First-principles data

## CaFe3Si4O12 (P21)
r2SCAN+U results
D$_{calc}$: 3.80 g/cm3
formation energy with respect to competing phases: 7 meV per atom

## Cu$_2$ZnGeSeS$_3$ (Cm, No. 8)
r²SCAN results
D$_{calc}$: 4.74 g/cm3
formation energy with respect to competing phases: 11 meV per atom
E$_{coh}$ per atom: 3.59 eV per atom

## NdHBr2 (P6_3/mmc)
r2SCAN+rVV10 results
D$_{calc}$: 5.28 g/cm3
formation energy with respect to competing phases: -57 meV per atom

## ZrIrBi (F$\bar{4}$3m, No. 216)
r²SCAN results
D$_{calc}$: 12.23 g/cm3
formation energy with respect to competing phases: -137 meV per atom
E$_{coh}$ per atom: 5.80 eV per atom

## 2H-MoSe$_2$
r2SCAN+rVV10 results
D$_{calc}$: 6.81 g/cm3
formation energy with respect to competing phases: -236 meV per atom
E$_{coh}$ per atom: 4.56 eV per atom
experimental value: density = 6.9 g/cm³ (hexagonal, 298 K), cohesive energy = 4.55 eV per atom (heats of formation)

## MgTi2O4 (I41/a)
r2SCAN+U results
D$_{calc}$: 3.89 g/cm3
formation energy with respect to competing phases: -13 meV per atom
experimental value: MgTi2O4 (spinel, Fd-3m): density = 4.05 g/cm³ (pycnometry)

## KV$_3$O$_7$ (Pmmn, No. 59)
r²SCAN results
D$_{calc}$: 3.15 g/cm3
formation energy with respect to competing phases: 33 meV per atom
E$_{coh}$ per atom: 5.73 eV per atom

## ZrMoN$_2$ (P6$_3$/mmc, No. 194)
r²SCAN results
D$_{calc}$: 8.13 g/cm3
formation energy with respect to competing phases: 263 meV per atom
E$_{coh}$ per atom: 6.24 eV per atom
electronic DOS g(E$_F$): 0.23 per eV per atom

## Rh$_5$Pt$_4$ (I4/mmm, No. 139)
r²SCAN results
D$_{calc}$: 16.48 g/cm3
formation energy with respect to competing phases: 4 meV per atom
E$_{coh}$ per atom: 5.55 eV per atom
electronic DOS g(E$_F$): 1.63 per eV per atom

## ZrNiGa (P$\bar{6}$2m, No. 189)
r²SCAN results
D$_{calc}$: 7.82 g/cm3
formation energy with respect to competing phases: -46 meV per atom
E$_{coh}$ per atom: 5.07 eV per atom
electronic DOS g(E$_F$): 0.29 per eV per atom

## Fe$_2$Rh$_5$Ge (Pbam, No. 55)
r²SCAN results
D$_{calc}$: 10.66 g/cm3
formation energy with respect to competing phases: -2 meV per atom
E$_{coh}$ per atom: 5.35 eV per atom
electronic DOS g(E$_F$): 0.41 per eV per atom

## Ba2Ag2Te3 (C2/m)
r2SCAN+rVV10 results
D$_{calc}$: 6.27 g/cm3
formation energy with respect to competing phases: 32 meV per atom
E$_{coh}$ per atom: 3.84 eV per atom

## Ba2PdCu (R3m)
r2SCAN+rVV10 results
D$_{calc}$: 5.11 g/cm3
formation energy with respect to competing phases: 14 meV per atom
E$_{coh}$ per atom: 3.55 eV per atom
electronic DOS g(E$_F$): 0.96 per eV per atom

## Cs$_2$IrOCl$_5$ (I4mm, No. 107)
r²SCAN results
D$_{calc}$: 4.02 g/cm3
formation energy with respect to competing phases: 5 meV per atom
E$_{coh}$ per atom: 3.42 eV per atom

## TaO$_2$F (C2/c, No. 15)
r2SCAN+U results
D$_{calc}$: 6.62 g/cm3
formation energy with respect to competing phases: 159 meV per atom

## Sn$_2$Se$_3$ (P$\bar{3}$m1, No. 164)
optB86b-vdW results
D$_{calc}$: 6.00 g/cm3
formation energy with respect to competing phases: 1 meV per atom
electronic DOS g(E$_F$): 0.39 per eV per atom

## Sr2CoWO6 (C2/m)
r2SCAN+U results
D$_{calc}$: 6.83 g/cm3
formation energy with respect to competing phases: -37 meV per atom

## Ag$_3$Sn$_2$Ge$_3$P$_6$ (I$\bar{4}$3m, No. 217)
r²SCAN results
D$_{calc}$: 5.47 g/cm3
formation energy with respect to competing phases: -12 meV per atom
E$_{coh}$ per atom: 3.43 eV per atom

## BaGa$_2$As$_2$O$_7$ (R32, No. 155)
r²SCAN results
D$_{calc}$: 4.31 g/cm3
formation energy with respect to competing phases: 0 meV per atom
E$_{coh}$ per atom: 4.80 eV per atom

## FeGa (P4/mmm, No. 123)
r²SCAN results
D$_{calc}$: 7.99 g/cm3
formation energy with respect to competing phases: 89 meV per atom
E$_{coh}$ per atom: 3.78 eV per atom
electronic DOS g(E$_F$): 0.37 per eV per atom

## ErCoAl$_3$ (Pnma, No. 62)
r²SCAN results
D$_{calc}$: 6.00 g/cm3
formation energy with respect to competing phases: 47 meV per atom
electronic DOS g(E$_F$): 0.43 per eV per atom

## Rb2VF5 (P4/mmm)
r²SCAN results
D$_{calc}$: 3.44 g/cm3
formation energy with respect to competing phases: -17 meV per atom

## Ti$_6$Al$_2$C (Fm$\bar{3}$m, No. 225)
r²SCAN results
D$_{calc}$: 4.21 g/cm3
formation energy with respect to competing phases: 48 meV per atom
E$_{coh}$ per atom: 5.21 eV per atom
electronic DOS g(E$_F$): 1.16 per eV per atom

## BaGa$_2$SiS$_6$ (P1, No. 1)
r²SCAN results
D$_{calc}$: 3.55 g/cm3
formation energy with respect to competing phases: -13 meV per atom
E$_{coh}$ per atom: 4.24 eV per atom
experimental value: BaGa2SiS6 (trigonal, R3): density = 3.622 g/cm³ (calculated from lattice parameters, X-ray)